Simulation summary

Compound; Space group; System; Method; Surface energy γ [J m-2]
ZrCu2Si2; I4/mmm; (110) surface; DFT-r2SCAN; 1.58
Ge2SiSe6; I-42d, tetragonal; (116)-oriented surface; r²SCAN+rVV10; 0.61